{"formula": "Ge3Si2C", "sg": "P3m1", "case": "+1% biaxial strain in the (11-20) plane", "xc": "GGA-PBEsol", "lattice parameter along the a axis [angstrom]": 3.737, "unit-cell parameter c [angstrom]": 9.238, "mass density [g/cm³]": 4.285, "nearest-neighbor distance averaged over all atoms [angstrom]": 2.171, "d_min(Si–first shell) [angstrom]": 1.899, "first-shell Si bond distance (max.) [angstrom]": 2.429}
{"formula": "WMoReS6", "case": "sheet, -2.4% uniaxial strain in its plane, at right angles to a shortest lattice vector", "xc": "r²SCAN", "lateral strain ε_lat (in-plane) [%]": 2.803}
{"formula": "CrVTi₄C₄", "sg": "C2/m, No. 12", "xc": "DFT-LDA", "cell volume per atom [Å3/atom]": 11}
{"formula": "SnTiCa₂O₆", "sg": "P4/mmm, No. 123", "case": "at 9 GPa", "xc": "rigid-ion Morse (force field)", "cell volume per atom [Å3/atom]": 12}